Computed values

a-InGaZnO (In:Ga:Zn = 2:1:1), In atom (bonded to 6 O; to 5 O without the defect; 2.87 Å from the defect) at interstitial H (charge -1; as a hydroxyl; nearest metals In at 2.7 Å, In at 2.8 Å, In at 2.9 Å, Ga at 2.9 Å and Ga at 2.9 Å) / r2SCAN meta-GGA (remark: such values missed their lab check, which had only other elements; a learned potential made the glass; metals trap two of the electrons, and in HSE06 such forms are almost never as stable as charge +1; includes a lasting rearrangement of the glass; the sign means little, as η is near 1) / quadrupole coupling constant C_Q of ¹¹⁵In -247 MHz / quadrupole asymmetry parameter η 0.90